First-principles data

With DFT-HSE06, we obtain for Ba4 Cl1 Sb1 Te2 (1 0 0) (I4/mmm, tetragonal) (6.9-Å-thick slab) a ⟨dNN⟩ of 3.337 Å, a film thickness t from the outermost nuclear positions of 3.653 Å and a min. internuclear distance of 3.231 Å. Calculations on the (001) surface of YNi2Zn4 (P42/mnm) (4.0 Å film) with DFT-r2SCAN yield a surface energy σ of 1.48 J/m². With optB88-vdW, we obtain for Pb replacing Bi (PbBi) in Bi1 Hf1 Zr1 (Pnma, orthorhombic) (sublattice concentration 1/8) (remark: doubtful: it includes the strain energy of another functional's geometry) a substitutional energy of 0.46 eV. With DFT-PBEsol, we obtain for Bi replacing Sn (BiSn) in In1 Mg7 Sn2 (I4/mmm, tetragonal) (Bi doping level: 25%) a density of states N(E) averaged over approximately EF ± 0.4 eV of 0.308 states/eV per atom. With DFT-PBEsol, we obtain for Ba4 Cl1 F1 N4 (C2, monoclinic) a density of states N(E) averaged over approximately EF ± 0.4 eV of 0.364 states/eV per atom and a ΔH_mix relative to Ba2N2F (C2/c) and Ba2N2Cl (C2/c) of 17.95 meV per atom. Calculations on Ca1 Ga2 Pt1 Rh1 (1 0 0) (P4/nmm, tetragonal) (8.5-Å-thick slab) with DFT-HSE06 yield a computed electronic band gap of 0.00 eV. Calculations on Nb3 Ni4 Si4 Ta1 (Pm, monoclinic) with DFT-r2SCAN yield a compression modulus of 225 GPa. With DFT-PBEsol, we obtain for F replacing S (FS) in tolovkite (IrSbS) (P213, cubic) (sublattice concentration 1/8) a substitutional energy of 0.50 eV. With DFT-HSE06, we obtain for ordered Zr2Al0.5In0.5 (Amm2, orthorhombic) a density of states N(E) averaged over approximately EF ± 0.4 eV of 0.707 states/eV per atom and a ΔH_mix relative to Zr2In (P63/mmc) and Zr2Al (P63/mmc) of 9.334 meV per atom. With DFT (LDA), we obtain for the neutral Be self-interstitial (Be_{i}) in Be2 Cd1 Se5 Zn2 (R3m, rhombohedral) (40-atom cell, chemical potentials of the pure elements) (remark: doubtful: it includes the strain energy of another functional's geometry) an energy of formation of 1.84 eV. With TM, we obtain for the (010) surface of KAu3Sn3 (Pmmn) (11.5 Å film) a density of states N(E) averaged over approximately EF ± 0.2 eV of 0.382 states/eV per atom. With DFT-PBEsol, we obtain for a film, in (100) orientation, of Sb1 V1 Zr1 (~8 Å thick, indexed on the ordered crystal's axes, outermost Sb replaced by As) a work function φ of 4.13 eV. Calculations on a neutral Cu-site vacancy (VCu) in As2 Au1 Cs4 Cu1 (C2/m, monoclinic) (32-atom simulation cell) with DFT-r2SCAN yield a computed maximum gap around the Fermi energy of 0.854 eV and a computed occupied-unoccupied gap of 0.000 eV. With rev-vdW-DF2, we obtain for Bi1 Sb2 Sc1 Se3 Te3 (Pm, monoclinic) a V/N of 29.7 Å³ per atom. Calculations on S substituting for N (site 1 of 3) in Hf2Zr4CN5 (Pmmm) (1 in 20) with DFT-r2SCAN yield a density of states N(E) averaged over approximately EF ± 0.4 eV of 0.311 states/eV per atom. With PET-MAD-S 1.6 (machine-learned potential), we obtain for La2 Pd2 Sn1 Zn1 (Pmc21, orthorhombic) an aggregate shear-wave velocity VS of 1.469 km/s and an elastic Debye temperature θD of 172.6 K. Calculations on a neutral Ge-site vacancy (VGe) (site 6 of 6) in C1 Ge6 Si6 Sn1 (P1, triclinic) (28-atom simulation cell) with AM05 yield a density of states N(E) averaged over approximately EF ± 0.4 eV of 0.199 states/eV per atom. Calculations on the (110) surface of MnAuAg (I4mm) (7.1 Å film) with DFT-r2SCAN yield a surface energy σ of 1.05 J/m². With DFT-PBEsol, we obtain for Pt substituting for Ir (next to 1 Co and 6 La) in La6Ir2CoAu (R3) (1 in 6) a substitutional energy of -0.67 eV. Calculations on Au1 Pd6 Sb2 (0 1 0) (C2/m, monoclinic) (8.3-Å-thick slab) with rev-vdW-DF2 yield a density of states N(E) averaged over approximately EF ± 0.2 eV of 0.532 states/eV per atom. With r2SCAN+rVV10, we obtain for Co3 Ni1 S8 (C2/m, monoclinic) an E_form of -0.46 eV atom⁻¹. Calculations on Cd5ZnTe6 (R3) with B3LYP yield a computed maximum gap around the Fermi energy of 1.868 eV and a computed occupied-unoccupied gap of 1.868 eV. Calculations on a neutral Hf-on-Co antisite (HfCo) in Au1 Co2 Hf5 (I4/mcm, tetragonal) (32-atom simulation cell) with DFT-HSE06 yield a density of states N(E) averaged over approximately EF ± 0.4 eV of 0.639 states/eV per atom. Calculations on V3Te (Pm-3n) with PBEsol+DMFT yield a maximum PM-phase persistent d-shell moment of 0.152 μ_B and a largest instantaneous d-shell magnetic moment of 1.920 μ_B.